First-principles data

ωB97X-D3(BJ) predicts that Si(CH3)3(N(CH3)2) + Zn(C2H5)2 → Si(CH2CH3)(CH3)2(N(CH3)2) + Zn(C2H5)(CH3) (gas phase, ligand exchange) has a Si-C distance (new bond in the first product) of 1.88 Å, a Si-C Mayer bond order (new bond in the first product) of 1.08, a Hirshfeld charge on the Si in the first product of 0.41 e, a Zn-C distance (new bond in the second product) of 1.94 Å, a Zn-C Mayer bond order (new bond in the second product) of 1.01 and a Hirshfeld charge on the Zn in the second product of 0.48 e. ωB97X-D3(BJ) predicts that the transition state of the gas-phase reaction CoCp(CO)2 + Si(CH3)(OSiH3)3 → Co(CH3)(CO)2 + Si(OSiH3)3(cyclo[CHCHCHCHCH]) (singlet path, step 2 of 2; second reactant: a molecular model of a methyl; surface modeled: a low-k organosilicate) has a Si-C distance (bond that the reaction forms) of 2.23 Å and a Si-C Mayer bond order (bond that the reaction forms) of 0.45. ωB97X-D3(BJ) gives the pre-reactive complex for gas-phase ligand exchange between SiCl(CH3)3 and AlH3 to form SiHCl(CH3)2 and AlH2(CH3) (multiplicity: singlet) a Si-C distance (bond that the reaction breaks) of 1.85 Å, a Si-C Mayer bond order (bond that the reaction breaks) of 1.18, a Al-H distance (bond that the reaction breaks) of 1.60 Å, a Al-H Mayer bond order (bond that the reaction breaks) of 0.92, a Si-H distance (bond that the reaction forms) of 3.40 Å and a Si-H Mayer bond order (bond that the reaction forms) of 0.00. ωB97X-D3(BJ) gives gaseous Si(nPr)Cl3⁻ (doublet, anion of: trichloro(propyl)silane) a Si-C distance (center to ligand) of 1.890 Å, a shortest Si-Cl distance (center to ligand) of 2.122 Å, a longest Si-Cl distance (center to ligand) of 2.285 Å, a smallest C-Si-Cl angle of 96 degrees, a largest C-Si-Cl angle of 104 degrees and a smallest Cl-Si-Cl angle of 98 degrees. B3LYP-D4/C-PCM predicts that the second transition state in the aqueous cleavage of the Si-C bond of Si(OSiH3)2(OH)-CH3 (a cluster model of a low-k organosilicate) by water (3 further explicit waters, in pure water, associative path; at this point: Si-C breaks and H transfer) has a Si-C distance (bond to the leaving group) of 2.069 Å and a magnitude of the imaginary frequency of 1296 cm-1. ωB97X-D3(BJ) gives gaseous Si(CF3)2⁻ (doublet, anion of: bis(trifluoromethyl)silicon) a Si-C distance (center to ligand) of 1.989 Å and a C-Si-C angle of 93 degrees. ωB97X-D3(BJ) predicts that gaseous SiMe2(NH2) (name: amidodimethylsilicon) has a Si-C distance (center to ligand) of 1.881 Å, a Si-N distance of 1.737 Å, a C-Si-C angle of 111 degrees and a C-Si-N angle of 107 degrees. PBE0-D3(BJ) gives gaseous SiPh4 a Si-C distance (centre to ligand) of 1.873 Å, an intrinsic atomic orbital charge on the central Si of 1.08 e and a Bader charge on the central Si of 2.85 e. ωB97X-D3(BJ) gives gaseous SiMe2Br2⁺ (doublet, cation of: dibromodimethylsilane) a Si-C distance (center to ligand) of 1.828 Å, a Si-Br distance (center to ligand) of 2.271 Å, a Br-Si-Br angle of 78 degrees, a Br-Si-C angle of 112 degrees and a C-Si-C angle of 122 degrees. PBE0-D3(BJ) gives gaseous SiMe(NMe2)3 a Si-C distance (centre to ligand) of 1.869 Å, a Si-N distance (centre to ligand) of 1.723 Å, an intrinsic atomic orbital charge on the central Si of 1.43 e and a Bader charge on the central Si of 3.09 e. ωB97X-D3(BJ) predicts that gaseous SiPhF3⁺ (doublet, cation of: trifluoro(phenyl)silane) has a Si-C distance (center to ligand) of 1.869 Å, a Si-F distance (center to ligand) of 1.567 Å, a smallest C-Si-F angle of 107 degrees, a largest C-Si-F angle of 110 degrees, a smallest F-Si-F angle of 110 degrees and a largest F-Si-F angle of 112 degrees. PBE0-D3(BJ) predicts that gaseous SiMe3(StBu) has a Si-C distance (centre to ligand) of 1.873 Å, a Si-S distance (centre to ligand) of 2.149 Å, an intrinsic atomic orbital charge on the central Si of 1.08 e and a Bader charge on the central Si of 2.80 e. ωB97X-D3(BJ) predicts that the TS for the homogeneous vapor-phase exchange of ligands that converts SiCl(CH3)3 and SiH2Cl2 into SiCl2(CH3)2 and SiH2ClCH3 (reaction path with spin multiplicity 1) has a Si-C distance (breaking bond) of 2.11 Å, a Si-C Mayer bond order (breaking bond) of 0.59, a Si-Cl distance (breaking bond) of 2.42 Å, a Si-Cl Mayer bond order (breaking bond) of 0.55, a Si-Cl distance (forming bond) of 2.52 Å and a Si-Cl Mayer bond order (forming bond) of 0.48. B3LYP-D4/C-PCM predicts that the first transition state in the aqueous cleavage of the Si-C bond of Si(OH)3-CH(SiH3)2 (a cluster model of SiC or SiCO) by acid hydrolysis with H3O⁺ (3 further explicit waters, etchant at 1 mol/L, dissociative path; at this point: H transfer) has a Si-C distance (bond to the leaving group) of 1.963 Å and a magnitude of the imaginary frequency of 1152 cm-1. B3LYP-D4/C-PCM predicts that the second transition state in the aqueous cleavage of the Si-C bond of Si(OH)F2-CH3 (a cluster model of a low-k organosilicate) by water (3 further explicit waters, in pure water, associative path; at this point: Si-C breaks and 2 H transfers) has a Si-C distance (bond to the leaving group) of 2.050 Å and a magnitude of the imaginary frequency of 1254 cm-1. ωB97X-D3(BJ) gives gaseous Si(CF3)Cl2⁺ (singlet, cation of: dichloro(trifluoromethyl)silicon) a Si-C distance of 1.949 Å, a Si-Cl distance (center to ligand) of 1.941 Å, a C-Si-Cl angle of 119 degrees and a Cl-Si-Cl angle of 122 degrees. B3LYP-D4/C-PCM predicts that the first transition state in the aqueous cleavage of the Si-C bond of Si(NH2)3-CH2SiH3 (a cluster model of SiCN) by acid hydrolysis with H3O⁺ (3 further explicit waters, etchant at 1 mol/L, associative path; at this point: Si-O forms and 2 H transfers) has a Si-C distance (bond to the leaving group) of 1.872 Å, a magnitude of the imaginary frequency of 1184 cm-1, a Si-O distance (forming bond) of 1.947 Å and an angle between the forming bond and the bond to the leaving group of 91 degrees.